At the PBEsol level, Mg2Zn3Se4Te(11-20) surface (R3m) (t_film = 8.2 Å) shows an ionization energy of 5.79 eV.